Calculated properties

DFT (r2SCAN) gives BaB2S6 [Cmce, #64] an elastic stiffness constant C11 of 82.4 GPa, an elastic stiffness constant C12 of 47.7 GPa, an elastic stiffness constant C13 of 7.2 GPa, an elastic stiffness constant C22 of 91.7 GPa, an elastic stiffness constant C23 of 8.5 GPa and an elastic stiffness constant C33 of 36.3 GPa. DFT (r2SCAN) predicts that ThCoSi3 [I4mm, #107] has an elastic stiffness constant C11 of 230 GPa, an elastic stiffness constant C12 of 87.5 GPa, an elastic stiffness constant C13 of 93.4 GPa, an elastic stiffness constant C33 of 248 GPa, an elastic stiffness constant C44 of 78.4 GPa and an elastic stiffness constant C66 of 93.6 GPa. DFT (r2SCAN) gives Gd2MgGe2 [P4/mbm, #127] an elastic stiffness constant C11 of 125 GPa, an elastic stiffness constant C12 of 43.8 GPa, an elastic stiffness constant C13 of 50.1 GPa, an elastic stiffness constant C33 of 137 GPa, an elastic stiffness constant C44 of 76.6 GPa and an elastic stiffness constant C66 of 67.7 GPa. r²SCAN+rVV10 gives VAsTe4 [C2/m, #12] an elastic stiffness constant C44 of 33.9 GPa, an elastic stiffness constant C55 of 13.2 GPa, an elastic stiffness constant C66 of 3.2 GPa, an elastic stiffness constant C15 of -1.7 GPa, an elastic stiffness constant C25 of -1.4 GPa and an elastic stiffness constant C35 of -10.9 GPa. r²SCAN+U gives Sr2Cr2O7 [C2/m, #12] an elastic stiffness constant C46 of 22.4 GPa. DFT (r2SCAN) gives Hg2Ge2AsP3 [C2] an elastic stiffness constant C46 of -0.4 GPa. DFT (r2SCAN) predicts that Zr5Sb3Se [P63/mcm, #193] has an elastic stiffness constant C11 of 205 GPa, an elastic stiffness constant C12 of 88.2 GPa, an elastic stiffness constant C13 of 81.8 GPa, an elastic stiffness constant C33 of 159 GPa and an elastic stiffness constant C44 of 45.8 GPa. DFT (r2SCAN) gives Au6Sn2Sb [C2/m, #12] an elastic stiffness constant C46 of 0.1 GPa. r²SCAN+U predicts that Na3Co(CO3)(PO4) (sodium cobalt carbonophosphate) [P21, #4] has an elastic stiffness constant C11 of 112 GPa, an elastic stiffness constant C12 of 28.3 GPa, an elastic stiffness constant C13 of 50.9 GPa, an elastic stiffness constant C22 of 119 GPa, an elastic stiffness constant C23 of 60.2 GPa and an elastic stiffness constant C33 of 154 GPa. r²SCAN+rVV10 predicts that KLi2PSe4 [I-42m] has an elastic stiffness constant C11 of 54.1 GPa, an elastic stiffness constant C12 of 25.2 GPa, an elastic stiffness constant C13 of 18.0 GPa, an elastic stiffness constant C33 of 34.5 GPa, an elastic stiffness constant C44 of 15.9 GPa and an elastic stiffness constant C66 of 21.2 GPa. r²SCAN+rVV10 gives NH4Li(H2PO4)2 [P21/c, #14] an elastic stiffness constant C11 of 78.7 GPa, an elastic stiffness constant C12 of 23.8 GPa, an elastic stiffness constant C13 of 15.1 GPa, an elastic stiffness constant C22 of 57.2 GPa, an elastic stiffness constant C23 of 22.5 GPa and an elastic stiffness constant C33 of 65.9 GPa. r²SCAN+rVV10 predicts that C14H18CoN12O8 [P-1, #2] has an elastic stiffness constant C24 of 2.9 GPa, an elastic stiffness constant C25 of -6.2 GPa, an elastic stiffness constant C26 of -17.2 GPa, an elastic stiffness constant C34 of -3.7 GPa, an elastic stiffness constant C35 of -0.3 GPa and an elastic stiffness constant C36 of -1.4 GPa.